| formula | symmetry | system | theory | remark | result |
|---|---|---|---|---|---|
| K2TcF6 | P-3 | Na substituting for K, 1 in 6 | vdW-DF-cx | doubtful: the average over energy may be far from the value at the Fermi level itself, and can even change the other way | DOS near E_F (about ±0.4 eV) 0.918 states/eV per atom |
| Nb5Si3 | Fmmm, orthorhombic | - | GGA-PBEsol | - | DOS near E_F (about ±0.4 eV) 0.425 states/eV per atom |
| HfRh6SiP3 | P-6 | C substituting for P, 16.7% C | DFT-LDA | - | DOS near E_F (about ±0.4 eV) 0.460 states/eV per atom |
| AuFeSc2 | P4/mmm, tetragonal | neutral point defect Fe_Au, cell size N_atoms = 32 | GGA-PBEsol | - | DOS near E_F (about ±0.4 eV) 0.715 states/eV per atom; spin polarization near the Fermi level -10.88 %; total spin magnetic moment of the cell 0.843 μ_B; maximum spin magnetic moment on a single atom 1.151 μ_B |
| ReW3SSe7 | P1, triclinic | - | optB88-vdW | doubtful: the cell's symmetry or starting geometry may have kept it from a lower structure | DOS near E_F (about ±0.4 eV) 0.212 states/eV per atom |
| InB4P5 | Imm2, orthorhombic | point defect Si_In, substituted fraction x = 1/5 | HSE06 hybrid DFT | - | DOS near E_F (about ±0.4 eV) 0.081 states/eV per atom |
| Al6GaP3As4 | P-1, triclinic | neutral point defect Ga_As (next to 4 Al and 2 Ga), cell size N_atoms = 28 | GGA-PBEsol | - | DOS near E_F (about ±0.4 eV) 0.308 states/eV per atom |
| Pd9In2Sb | P4/mmm | neutral In-on-Pd antisite (site 4 of 4), 24-atom cell | r2SCAN meta-GGA | - | DOS near E_F (about ±0.4 eV) 0.312 states/eV per atom |
| TiS | P-6m2, hexagonal | point defect Zr_Ti, substituted fraction x = 1/18 | GFN1-xTB (tight binding) | doubtful: this method may have relaxed the cell to another structure than the given one | DOS near E_F (about ±0.4 eV) 2.772 states/eV per atom |
| Ta3ZrCa3N8 | R-3m, rhombohedral | - | r2SCAN+SOC | - | DOS near E_F (about ±0.4 eV) 0.150 states/eV per atom |
| HgIn9Ti4 | Pm, monoclinic | middle pair | GGA-PBEsol | doubtful: the average over energy may be far from the value at the Fermi level itself, and can even change the other way | DOS near E_F (about ±0.4 eV) 0.714 states/eV per atom |
| MoHfN | P3m1, trigonal | neutral point defect Va_Mo, cell size N_atoms = 27 | SCAN+rVV10 | - | DOS near E_F (about ±0.4 eV) 0.364 states/eV per atom |
| ZrPtSi | P63mc | Ni substituting for Pt, 1 in 12 | r2SCAN+rVV10 | - | DOS near E_F (about ±0.4 eV) 0.241 states/eV per atom |
| TiTa3Nb2C3 | P3m1 | Mo substituting for Ta (site 1 of 3), 1 in 12 | r2SCAN+D3(BJ)-ATM | - | DOS near E_F (about ±0.4 eV) 0.432 states/eV per atom |
| V3InO6 | R3 | - | GGA-PBEsol | - | DOS near E_F (about ±0.4 eV) 0.600 states/eV per atom; spin polarization near the Fermi level 96.91 %; maximum spin magnetic moment on a single atom 1.889 μ_B; In2O3–V2O3 mixing energy (R-3c endmembers as reference) 104.4 meV/atom |
| perovskite NiLaO3 | R-3c, rhombohedral | - | HSE06 hybrid DFT | - | DOS near E_F (about ±0.4 eV) 0.091 states/eV per atom; spin polarization near the Fermi level 100 %; maximum spin magnetic moment on a single atom 1.211 μ_B |
| Tl2CoGeO6 | R3, rhombohedral | point defect Pb_Ge, substituted fraction x = 1/4 | r2SCAN meta-GGA | - | DOS near E_F (about ±0.4 eV) 0.198 states/eV per atom; spin polarization near the Fermi level -85.81 %; total spin magnetic moment of the cell 12.23 μ_B; maximum spin magnetic moment on a single atom 2.640 μ_B |
| Ti3In | Pm-3m | - | r2SCAN+SOC | - | DOS near E_F (about ±0.4 eV) 1.231 states/eV per atom |
| Co2RuMo3Si3 | P3m1, trigonal | - | r2SCAN meta-GGA | - | DOS near E_F (about ±0.4 eV) 0.522 states/eV per atom |
| MoNb2Se2Te4 | P3m1, trigonal | point defect Cl_Se (site 1 of 2), substituted fraction x = 1/8 | MS-B86bl | doubtful: the cells may differ in a second way, such as a distortion that only some of them made, so their differences needn't come from the stated change | DOS near E_F (about ±0.4 eV) 0.693 states/eV per atom |
| Bi2Pd4Sr | I4/mcm, tetragonal | point defect Au_Pd, x_Au = 12.5% | HSE06 hybrid DFT | - | DOS near E_F (about ±0.4 eV) 0.413 states/eV per atom |
| Ga2Pt3Mg2 | R-3m, rhombohedral | neutral point defect C_i, cell size N_atoms = 28 | r2SCAN meta-GGA | - | DOS near E_F (about ±0.4 eV) 0.280 states/eV per atom |
| Al16Pt7Ti6 | Fm-3m, cubic | point defect In_Al (13-fold site), substituted fraction x = 1/16 | optPBE-vdW | - | DOS near E_F (about ±0.4 eV) 0.369 states/eV per atom |
| HfCuSn | I4/mmm | Bi substituting for Sn, 1 in 10 | GGA-PBEsol | - | DOS near E_F (about ±0.4 eV) 0.347 states/eV per atom |
| AgPd5Ca6 | Cmmm, orthorhombic | neutral point defect Ca_Pd (site 3 of 3), cell size N_atoms = 36 | r2SCAN meta-GGA | - | DOS near E_F (about ±0.4 eV) 0.353 states/eV per atom |
| Ni5Ga6 | C2/m | neutral O interstitial, 33-atom cell | DFT-LDA | - | DOS near E_F (about ±0.4 eV) 0.403 states/eV per atom |
| C15 Ir2Sc | - | point defect Mg_Sc, substituted fraction x = 1/8 | r2SCAN meta-GGA | - | DOS near E_F (about ±0.4 eV) 0.745 states/eV per atom |
| TiRhCu4 | F-43m | Sc substituting for Ti, 1 in 4 | HSE06 hybrid DFT | - | DOS near E_F (about ±0.4 eV) 0.527 states/eV per atom |
| ordered Hf0.5Zr1.5N | Cmmm, orthorhombic | point defect Sn_Hf, substituted fraction x = 1/4 | optB88-vdW | - | DOS near E_F (about ±0.4 eV) 0.510 states/eV per atom |
| BiIn2Pd8 | P4/mmm, tetragonal | neutral point defect Bi_Pd (site 1 of 3), cell size N_atoms = 33 | vdW-DF2 | - | DOS near E_F (about ±0.4 eV) 0.311 states/eV per atom |
| MoTa3 | Fm-3m, cubic | neutral point defect Va_Ta (next to 4 Mo and 4 Ta), cell size N_atoms = 32 | DFT-LDA | - | DOS near E_F (about ±0.4 eV) 1.016 states/eV per atom |
| Ru3TbB2 | P6/mmm, hexagonal | point defect O_B, x_O = 16.7% | MS-B86bl | - | DOS near E_F (about ±0.4 eV) 0.786 states/eV per atom; spin polarization near the Fermi level -24.85 %; total spin magnetic moment of the cell 17.83 μ_B; maximum spin magnetic moment on a single atom 5.843 μ_B |